{"formula": "Rh atom inserted into amorphous TeO2", "case": "q = 0, mean over supercells", "xc": "DD-PBE0 on r2SCAN geometries", "remark": "not checked against measurements; a learned potential made the glass; a lower path may be missing", "barrier to diffuse 10 Å from its lowest-energy site [eV]": 2.08}
{"formula": "extra Ca atom in PSG with P:Si = 1:8", "case": "q = 0, mean over supercells", "xc": "r2SCAN", "remark": "not checked against measurements; the glass is a bond-switching model; a saddle is unconfirmed; a lower path may be missing", "barrier to diffuse 10 Å from its lowest-energy site [eV]": 2.60}
{"formula": "Mo atom inserted into amorphous WO3", "case": "q = +6, mean over supercells", "xc": "DD-PBE0 on r2SCAN geometries", "remark": "not checked against measurements; a learned potential made the glass; a saddle is unconfirmed; a lower path may be missing; the glass settles at the lowest site, which raises the barrier", "barrier to diffuse 10 Å from its lowest-energy site [eV]": 3.20}
{"formula": "Rh atom inserted into amorphous Na2Si2O5", "case": "q = 0, mean over supercells", "xc": "HSE06 on r2SCAN geometries", "remark": "not checked against measurements; a learned potential made the glass", "barrier to diffuse 10 Å from its lowest-energy site [eV]": 1.56}
{"formula": "interstitial Pt in a-SiN:H with 20 at.% H", "case": "q = 0, mean over supercells", "xc": "r2SCAN", "remark": "not checked against measurements; the glass is a bond-switching model", "barrier to diffuse 10 Å from its lowest-energy site [eV]": 3.42}
{"formula": "interstitial La in a-SiN:H with 20 at.% H", "case": "q = +1, mean over supercells", "xc": "PBEsol on r2SCAN geometries", "remark": "not checked against measurements; the glass is a bond-switching model; a lower path may be missing; the guest binds to a flaw of the glass in some cells", "barrier to diffuse 10 Å from its lowest-energy site [eV]": 4.31}
{"formula": "Ta atom inserted into amorphous InGaZnO4", "case": "q = +5, mean over supercells", "xc": "r2SCAN+rVV10 on r2SCAN geometries", "remark": "not checked against measurements; a learned potential made the glass; a saddle is unconfirmed; a lower path may be missing", "barrier to diffuse 10 Å from its lowest-energy site [eV]": 5.99}
{"formula": "Ti atom inserted into amorphous LaAlO3", "case": "q = +4, mean over supercells", "xc": "r2SCAN", "remark": "not checked against measurements; a learned potential made the glass; a lower path may be missing", "barrier to diffuse 10 Å from its lowest-energy site [eV]": 4.15}
{"formula": "Rh atom inserted into amorphous ZrO2", "case": "q = 0, mean over supercells", "xc": "DD-PBE0 on r2SCAN geometries", "remark": "not checked against measurements; a learned potential made the glass", "barrier to diffuse 10 Å from its lowest-energy site [eV]": 2.18}
{"formula": "an extra W atom in amorphous SiO2 of ordinary density, built by bond switching", "case": "charge +1, mean over cells", "xc": "PBEsol on r2SCAN geometries", "remark": "not checked against measurements; the glass is a bond-switching model; a lower path may be missing; an electronic state is unsure", "barrier to diffuse 10 Å from its lowest-energy site [eV]": 2.54}
{"formula": "interstitial Ag in a-SiN:H with 20 at.% H", "case": "q = 0, mean over supercells", "xc": "r2SCAN", "remark": "not checked against measurements; the glass is a bond-switching model; charge or spin leaves the guest in some cells; the glass settles at the lowest site, which raises the barrier", "barrier to diffuse 10 Å from its lowest-energy site [eV]": 1.81}
{"formula": "Ag atom inserted into amorphous Si3N4", "case": "q = +1, mean over supercells", "xc": "DD-PBE0 on r2SCAN geometries", "remark": "not checked against measurements; a learned potential made the glass; a lower path may be missing; the guest binds to a flaw of the glass in some cells", "barrier to diffuse 10 Å from its lowest-energy site [eV]": 3.53}
{"formula": "Au atom inserted into amorphous HfSiO4", "case": "q = +1, mean over supercells", "xc": "PBEsol on r2SCAN geometries", "remark": "not checked against measurements; a learned potential made the glass; a lower path may be missing", "barrier to diffuse 10 Å from its lowest-energy site [eV]": 1.29}
{"formula": "an extra Cu atom in amorphous Y2Si2O7", "case": "charge +1, mean over cells", "xc": "DD-PBE0 on r2SCAN geometries", "remark": "not checked against measurements; a learned potential made the glass", "barrier to diffuse 10 Å from its lowest-energy site [eV]": 1.41}
{"formula": "one Sn interstitial in organosilicate glass (SiCOH) with one CH3 per Si", "case": "q = 0, mean over supercells", "xc": "r2SCAN+rVV10 on r2SCAN geometries", "remark": "not checked against measurements; the glass is a bond-switching model; a lower path may be missing", "barrier to diffuse 10 Å from its lowest-energy site [eV]": 2.19}
{"formula": "Co atom inserted into amorphous ZrSiO4", "case": "q = 0, mean over supercells", "xc": "r2SCAN", "remark": "not checked against measurements; a learned potential made the glass; charge or spin leaves the guest in some cells", "barrier to diffuse 10 Å from its lowest-energy site [eV]": 1.56}
{"formula": "Co atom inserted into amorphous Nb2O5", "case": "q = 0, mean over supercells", "xc": "r2SCAN+rVV10 on r2SCAN geometries", "remark": "not checked against measurements; a learned potential made the glass; charge or spin leaves the guest in some cells; an electronic state is unsure", "barrier to diffuse 10 Å from its lowest-energy site [eV]": 1.02}
{"formula": "an extra Ir atom in amorphous MgAl2O4", "case": "charge +1, mean over cells", "xc": "r2SCAN", "remark": "not checked against measurements; a learned potential made the glass; a lower path may be missing", "barrier to diffuse 10 Å from its lowest-energy site [eV]": 2.78}
{"formula": "Co atom inserted into amorphous Zn2SiO4", "case": "q = +2, mean over supercells", "xc": "DD-PBE0 on r2SCAN geometries", "remark": "not checked against measurements; a learned potential made the glass", "barrier to diffuse 10 Å from its lowest-energy site [eV]": 2.05}
{"formula": "Ca atom inserted into amorphous ZrO2", "case": "q = +2, mean over supercells", "xc": "DD-PBE0 on r2SCAN geometries", "remark": "not checked against measurements; a learned potential made the glass; a lower path may be missing", "barrier to diffuse 10 Å from its lowest-energy site [eV]": 4.05}
{"formula": "Ni atom inserted into amorphous In2O3", "case": "q = +3, mean over supercells", "xc": "HSE06 on r2SCAN geometries", "remark": "not checked against measurements; a learned potential made the glass; a lower path may be missing", "barrier to diffuse 10 Å from its lowest-energy site [eV]": 2.87}
{"formula": "Ti atom inserted into amorphous Si4O5N2", "case": "q = +1, mean over supercells", "xc": "PBEsol on r2SCAN geometries", "remark": "not checked against measurements; a learned potential made the glass; a saddle is unconfirmed; an electronic state is unsure", "barrier to diffuse 10 Å from its lowest-energy site [eV]": 2.82}
{"formula": "single Ir impurity atom in H-free SiOC glass with 9% C", "case": "q = 0, mean over supercells", "xc": "r2SCAN+rVV10 on r2SCAN geometries", "remark": "not checked against measurements; the glass is a bond-switching model", "barrier to diffuse 10 Å from its lowest-energy site [eV]": 2.54}
{"formula": "Ir atom inserted into amorphous SrTiO3", "case": "q = 0, mean over supercells", "xc": "PBEsol on r2SCAN geometries", "remark": "not checked against measurements; a learned potential made the glass", "barrier to diffuse 10 Å from its lowest-energy site [eV]": 1.76}